Simulation summary

r²SCAN predicts that MnPt5Ga (P4/mmm) has a Bader partial charge averaged over Mn sites of 1.15 e, a Bader partial charge averaged over Pt sites of -0.40 e and a Bader partial charge averaged over Ga sites of 0.86 e.
r2SCAN+U+rVV10 gives gamma-FeO(OH) (Cmc21) a Bader partial charge averaged over Fe sites of 1.94 e, a Bader partial charge averaged over O sites of -1.29 e and a Bader partial charge averaged over H sites of 0.64 e.
r2SCAN+rVV10 gives Be1 Rb2 Se2 (Ibam) a Bader partial charge averaged over Rb sites of 0.78 e, a Bader partial charge averaged over Be sites of 1.62 e and a Bader partial charge averaged over Se sites of -1.59 e.
r2SCAN+rVV10 gives Cs2KAmCl6 (Fm-3m) a Bader partial charge averaged over Cs sites of 0.90 e, a Bader partial charge averaged over K sites of 0.84 e, a Bader partial charge averaged over Am sites of 2.00 e and a Bader partial charge averaged over Cl sites of -0.77 e.
r²SCAN predicts that C2 Co1 Tm1 (Amm2) has a Bader partial charge averaged over Tm sites of 1.83 e, a Bader partial charge averaged over Co sites of 0.13 e and a Bader partial charge averaged over C sites of -0.98 e.
r²SCAN gives Al6 Ba2 Ga1 Pd1 (R-3m) a Bader partial charge averaged over Ba sites of 1.18 e, a Bader partial charge averaged over Pd sites of -3.65 e, a Bader partial charge averaged over Ga sites of -1.12 e and a Bader partial charge averaged over Al sites of 0.40 e.
r2SCAN+rVV10 predicts that C13H12MnN8 (P-1) has a Bader partial charge averaged over Mn sites of 1.53 e, a Bader partial charge averaged over C sites of 0.14 e, a Bader partial charge averaged over N sites of -0.54 e and a Bader partial charge averaged over H sites of 0.07 e.
r²SCAN predicts that In1 Rh2 Sn1 (I4/mmm) has a Bader partial charge averaged over Rh sites of -0.67 e, a Bader partial charge averaged over In sites of 0.71 e and a Bader partial charge averaged over Sn sites of 0.63 e.